Within vdW-DF, Fe2CoNiB4 in Pm (+2% biaxial strain in the (001) plane, other dimensions held) is found to have an average DOS within approximately ±0.2 eV of the Fermi level of 0.520 states/eV per atom, a spin polarization ratio near the Fermi energy of -52.68 % and a largest local magnetic moment (spin contribution) of 0.932 Bohr magnetons.

Within PBE+U, LiCoMn$_2$O$_6$ in C2/m is found to have a cell volume per atom of 10.4 Å³ per atom.

Within DFT (PBEsol), FeCoMnNi in Pmmm (+2% uniaxial strain along [100], other dimensions held) is found to have a nearest-neighbor distance averaged over all atoms of 2.451 Å, a min. Co–1NN distance of 2.451 Å and a first-shell Co bond distance (max.) of 2.474 Å.

Within LAK, ordered Sn$_{0.25}$Ge$_{0.75}$ in R3m is found to have an average DOS within approximately ±0.2 eV of the Fermi level of 0.030 states/eV per atom.

ordered CdTe$_{0.5}$Se$_{0.5}$ in Cm ([010] axis strained uniaxially by -1.5%) was studied in r2SCAN meta-GGA, where its electron band mass equals 0.09 m_0.

Na$_4$MnN$_2$S in P4/mmm was studied in r2SCAN meta-GGA, where its average DOS within approximately ±0.2 eV of the Fermi level equals 0.239 states/eV per atom.

PtAu$_2$CoSi$_4$ in Pm was studied in DFT (PBEsol), where its average Au-site bond length (10 nearest neighbors) equals 2.736 Å.

Within PBE+D3(BJ), alpha-HfNBr (at a pressure of 2 GPa) is found to have a theoretical band gap of 2.12 eV.